First-principles data

crystal	case	theory	remark	result
a-In–Ga–Zn–O with cation ratio In:Ga:Zn = 5:1:6	O atom (bonded to 3 In and 1 Ga; 3.50 Å from the defect) at interstitial H (charge -1; as a hydroxyl; nearest metals Zn at 2.6 Å, In at 2.7 Å, Ga at 2.8 Å, In at 2.9 Å and In at 2.9 Å)	LAK on r2SCAN geometries	such values missed their lab check; a learned potential made the glass; it may ionize in a larger cell; metals trap two of the electrons, and in HSE06 such forms are almost never as stable as charge +1	quadrupole coupling C_Q of ¹⁷O 3.34 MHz
amorphous In-Zn oxide (In:Zn = 1:2)	O atom (bonded to 2 In and 2 Zn; 2.78 Å from the defect) at interstitial H (charge -1; as H on metal; nearest metals Zn at 1.8 Å, In at 2.0 Å, Zn at 2.8 Å, Zn at 3.0 Å and In at 3.0 Å)	r2SCAN meta-GGA	such values missed their lab check; a learned potential made the glass; usually not the lowest form at this charge; the sign means little, as η is near 1	quadrupole coupling C_Q of ¹⁷O -2.13 MHz; field-gradient asymmetry η 0.98
amorphous In-Ga-Zn oxide (In:Ga:Zn = 1:4:1)	O atom (bonded to 3 Ga; 3.36 Å from the defect) at interstitial H (charge +1; as a hydroxyl; nearest metals Zn at 2.5 Å, Ga at 2.5 Å, Ga at 2.6 Å, Zn at 2.6 Å and Ga at 2.7 Å)	LAK on r2SCAN geometries	such values missed their lab check; a learned potential made the glass	quadrupole coupling C_Q of ¹⁷O 5.64 MHz
amorphous In-Ga-Zn oxide (In:Ga:Zn = 2:3:1)	O atom (bonded to 1 In, 1 Ga and 1 Zn; 3.94 Å from the defect) at an O vacancy (charge 0; the missing O was bonded to 1 In and 2 Ga; nearest metals Ga at 1.7 Å, Ga at 1.8 Å, In at 2.6 Å, In at 3.2 Å and Zn at 3.5 Å)	LAK on r2SCAN geometries	such values missed their lab check; a learned potential made the glass	quadrupole coupling C_Q of ¹⁷O -3.73 MHz
amorphous indium gallium oxide with an atomic In:Ga ratio of 2:1	O atom (bonded to 1 In and 2 Ga; to 2 In and 2 Ga without the defect; 2.74 Å from the defect) at interstitial H (charge -1; as H on metal; nearest metals Ga at 1.6 Å, In at 2.1 Å, In at 2.6 Å, In at 3.2 Å and In at 3.5 Å)	HSE06 on r2SCAN geometries	such values missed their lab check; a learned potential made the glass; usually not the lowest form at this charge; the sign means little, as η is near 1	quadrupole coupling C_Q of ¹⁷O 4.30 MHz
amorphous indium gallium oxide with an atomic In:Ga ratio of 1:1	O atom (bonded to 1 In and 2 Ga; 3.35 Å from the defect) at an O vacancy (charge 0; the missing O was bonded to 2 In and 1 Ga; nearest metals Ga at 1.6 Å, In at 2.0 Å, In at 2.3 Å, In at 3.6 Å and In at 3.7 Å)	HSE06 on r2SCAN geometries	such values missed their lab check; a learned potential made the glass	quadrupole coupling C_Q of ¹⁷O 5.17 MHz
a-In–Ga–Zn–O with cation ratio In:Ga:Zn = 3:2:1	O atom (bonded to 2 In and 1 Ga at 1.82 to 2.10 Å), non-defective cell, melt-quench realization 7	HSE06 on r2SCAN geometries	such values missed their lab check; a learned potential made the glass	quadrupole coupling C_Q of ¹⁷O 5.33 MHz
amorphous gallium zinc oxide with an atomic Ga:Zn ratio of 5:1	O atom (bonded to 2 Ga; 3.72 Å from the defect) at an O vacancy with one H 4.0 Å away (charge +1; as H on metal; the missing O was bonded to 3 Ga; the metals nearest to the vacant site are Ga at 1.7 Å, Ga at 2.1 Å, Ga at 2.4 Å, Ga at 3.0 Å and Ga at 3.4 Å)	r2SCAN meta-GGA	such values missed their lab check; a learned potential made the glass; includes a lasting rearrangement of the glass	quadrupole coupling C_Q of ¹⁷O -4.89 MHz; field-gradient asymmetry η 0.76
amorphous indium gallium oxide with an atomic In:Ga ratio of 1:2	O atom (bonded to 1 In and 2 Ga at 1.87 to 2.16 Å), non-defective cell, melt-quench realization 8	HSE06 on r2SCAN geometries	such values missed their lab check; a learned potential made the glass	quadrupole coupling C_Q of ¹⁷O 5.14 MHz
a-In–Ga–Zn–O with cation ratio In:Ga:Zn = 1:3:6	O atom (bonded to 1 In, 1 Ga and 1 Zn at 1.77 to 2.18 Å), non-defective cell, melt-quench realization 6	r2SCAN meta-GGA	such values missed their lab check; a learned potential made the glass	quadrupole coupling C_Q of ¹⁷O 4.77 MHz; field-gradient asymmetry η 0.84
amorphous indium gallium oxide with an atomic In:Ga ratio of 1:5	O atom (bonded to 3 Ga; 3.26 Å from the defect) at an O vacancy (charge +2; the missing O was bonded to 3 Ga; nearest metals Ga at 1.8 Å, Ga at 2.3 Å, Ga at 2.4 Å, Ga at 2.5 Å and In at 3.5 Å)	r2SCAN meta-GGA	such values missed their lab check; a learned potential made the glass	quadrupole coupling C_Q of ¹⁷O 5.01 MHz; field-gradient asymmetry η 0.75
amorphous In2O3	O atom (bonded to 4 In; 3.72 Å from the defect) at interstitial H (charge -1; as H on metal; nearest metals In at 2.1 Å, In at 2.2 Å, In at 2.4 Å, In at 2.5 Å and In at 3.2 Å)	HSE06 on r2SCAN geometries	such values missed their lab check; a learned potential made the glass; usually not the lowest form at this charge; includes a lasting rearrangement of the glass	quadrupole coupling C_Q of ¹⁷O -3.16 MHz
amorphous In-Zn oxide (In:Zn = 2:1)	O atom (bonded to 4 In; 3.16 Å from the defect) at interstitial H (charge -1; as a hydroxyl; nearest metals Zn at 2.4 Å, Zn at 2.6 Å, In at 2.7 Å, In at 2.8 Å and In at 2.8 Å)	HSE06 on r2SCAN geometries	such values missed their lab check; a learned potential made the glass; it may ionize in a larger cell; metals trap two of the electrons, and in HSE06 such forms are almost never as stable as charge +1	quadrupole coupling C_Q of ¹⁷O -2.56 MHz
amorphous gallium zinc oxide with an atomic Ga:Zn ratio of 2:1	O atom (bonded to 2 Ga and 1 Zn at 1.78 to 2.02 Å), non-defective cell, melt-quench realization 7	r2SCAN meta-GGA	such values missed their lab check; a learned potential made the glass	quadrupole coupling C_Q of ¹⁷O 5.70 MHz; field-gradient asymmetry η 0.46
amorphous indium zinc oxide with an atomic In:Zn ratio of 5:1	O atom (bonded to 3 In; 3.41 Å from the defect) at interstitial H (charge -1; as H on metal; nearest metals In at 1.9 Å, In at 1.9 Å, In at 2.3 Å, In at 3.0 Å and Zn at 3.6 Å)	LAK on r2SCAN geometries	such values missed their lab check; a learned potential made the glass; usually not the lowest form at this charge	quadrupole coupling C_Q of ¹⁷O 2.99 MHz
a-In–Ga–Zn–O with cation ratio In:Ga:Zn = 2:1:2	O atom (bonded to 2 In, 1 Ga and 1 Zn; 3.25 Å from the defect) at interstitial H (charge -1; as H on metal; nearest metals Zn at 1.6 Å, In at 1.9 Å, Ga at 3.4 Å, Zn at 3.5 Å and Zn at 3.5 Å)	LAK on r2SCAN geometries	such values missed their lab check; a learned potential made the glass; usually not the lowest form at this charge	quadrupole coupling C_Q of ¹⁷O -1.88 MHz